hydroxylated (0001) surface of α-quartz SiO2 with 9.7 geminal Si-OH groups per nm², etch step (*O)SiF3 + COF2(g) → *OCOF + SiF4(g) (COF2 breaking the last Si-O back bond; once the site has reacted with 1 HF), cell area 1.44 nm² | r2SCAN+rVV10 | vacuum-referenced energy of the slab's highest occupied state after reaction and desorption of any volatile product: -8.17 eV | slab LUMO energy vs. vacuum after reaction, with any gas-phase product removed: -1.94 eV | Δμ per cell along the outward normal (final minus initial surface, any gaseous product removed): -0.02 e Å
ZnInGaO4 (R3m), Y on Ga's site, ordered model, neutral, 1e20 defects/cm³, 300 K, relaxation-time approximation | PBEsol (partly with r2SCAN force constants) + T-matrix and Boltzmann transport (remark: the same calculation in r2SCAN missed its lab check; the real, disordered material conducts heat much less well) | phonon frequency at 50% cumulative lattice thermal conductivity: 1.5 THz | mean free path below which phonons carry 50% of the heat: 230 nm
bare Ru(0001), (1-ethyl-1,4-cyclohexadiene)(ethylbenzene)ruthenium adsorbed on a full inhibitor layer of ethanol (bound by EtOH → C2H5O* + ½ H2; 5.7 per nm²), 1.57 nm² cell | rev-vdW-DF2//r2SCAN+rVV10 (remark: not checked against measurements) | molecular ΔE_ads (negative for binding): -0.67 eV
dissociation of adsorbed SiHF2 into adsorbed SiF2 and H on Mo(111) | harmonic transition-state theory on rev-vdW-DF2 (remark: this method missed its lab check on barriers) | base-10 logarithm of the forward reaction rate constant in s⁻¹ at 200 °C: 10.6 | base-10 logarithm of the forward reaction rate constant in s⁻¹ at 300 °C: 11.1 | base-10 logarithm of the forward reaction rate constant in s⁻¹ at 400 °C: 11.4 | log10 of the reverse rate constant in s⁻¹ at 300 °C, per site at unit coverages: 9.3
m-HfO2(-111) surface with mixed hydroxylation, 2.3 bridging and 2.3 terminal OH per nm², reaction O-H* + SiCl4 → O-SiCl3* + HCl (first ligand exchange), 1.31 nm² supercell | rev-vdW-DF2//r2SCAN+rVV10 (remark: not checked against measurements) | reaction energy after desorption of the gaseous product, relative to the separated reactants: -1.05 eV | reaction energy from separated reactants to adsorbed products, before desorption: -1.37 eV | desorption energy E_des (gaseous product): 0.31 eV
AlN(10-10) surface terminated by one NH2 per top-layer Al and one H per top-layer N, reaction N-H* + SiH3(NiPr2) → N-SiH3* + HNiPr2 (first ligand exchange), 0.93 nm² supercell | ωB97M-V//r2SCAN+rVV10 (remark: not checked against measurements) | adsorption energy prior to reaction, negative for binding: -0.61 eV | reaction energy after desorption of the gaseous product, relative to the separated reactants: -0.23 eV | energy of the separated products relative to the separated reactants, at the best site found: -0.38 eV | reaction energy from separated reactants to adsorbed products, before desorption: -0.60 eV | desorption energy E_des (gaseous product): 0.36 eV
otherwise H-terminated Si(001)-2×1, band of the Si-H stretch of SiH2 bonded to C and Ge (2 modes per cell) at the reacting site after the step SiH3CH3(g) → SiH2CH3* + H* (at the two atoms of one dimer (bare Ge and bare Ge)), 2.4 nm² surface cell | r2SCAN+rVV10 (remark: the product may have lower forms) | intensity-weighted band center in the harmonic approximation: 2185 cm⁻¹ | anharmonic frequency (Morse estimate): 2107 cm⁻¹ | harmonic band position after H → D exchange: 1570 cm⁻¹
amorphous Ta2O5 with 4.7 OH per nm², (cyclopentadienyl)tris(dimethylamido)hafnium adsorbed, 1.27 nm² cell | transition-state theory on HSE06-D3(BJ)//r2SCAN+rVV10 (remark: not checked against measurements; one patch of a glass that a learned potential made; the slab has a lower form) | Arrhenius activation energy of molecular desorption at 250 °C: 1.94 eV | base-10 logarithm of the rate constant for desorption of the intact molecule in s⁻¹ at 150 °C: -1.1 | base-10 logarithm of the rate constant for desorption of the intact molecule in s⁻¹ at 250 °C: 3.3 | base-10 logarithm of the rate constant for desorption of the intact molecule in s⁻¹ at 350 °C: 6.3 | base-10 logarithm of the rate constant for desorption of the intact molecule in s⁻¹ at 450 °C: 8.4
a-InGaZnO (In:Ga:Zn = 3:1:2), In atom (bonded to 6 O; 2.60 Å from the defect) at interstitial H (charge +1; as a hydroxyl; nearest metals In at 2.6 Å, In at 2.7 Å, In at 2.8 Å, Ga at 2.8 Å and In at 2.9 Å) | LAK on r2SCAN geometries (remark: such values missed their lab check, which had only other elements; a learned potential made the glass) | nuclear quadrupole interaction constant C_Q(¹¹⁵In): -145 MHz
W (Im-3m), Al_W at the 1/2⟨111⟩ edge dislocation, dislocation with b = 1/2⟨111⟩ lying along ⟨112⟩ in the (110) slip plane, defect–image distance 7.7 Å along the line | PBEsol | shortest bond length of Al at the dislocation core: 2.49 Å | Löwdin charge on Al at the dislocation core: -0.58 e | lowest-energy site to core center distance: 1.0 Å | excess Voronoi volume of its most stable site in the clean dislocation core: -2.8 %
beta-Si3N4, interstitial Si, net spin moment: 1 μB for charge +1, 0 μB for charge 0 | DD-r2SCAN + one-dimensional multiphonon theory with HSE06 coupling (remark: the spin is unsure; other routes probably dominate; depends on where the coupling is taken; such values missed their lab check badly, and real capture can be far faster) | electron capture cross section by direct multiphonon emission at room temperature for the defect in charge state +1: 7e-23 cm²
aqueous conversion of [Fe(H2PO2)(H2O)5]²⁺ (octahedral, sextet, ligand bound by 1 O) to [Fe(H2PO2)(H2O)6]²⁺ (pentagonal bipyramidal, sextet, ligand bound by 1 O), balanced by liquid water; ligand, in any protonation state: hypophosphite | LC-ωPBE-D3(BJ)/SMD//B3LYP-D4 with no outer waters (remark: not checked against measurements) | ΔG° at 25 °C: 45.5 kJ mol⁻¹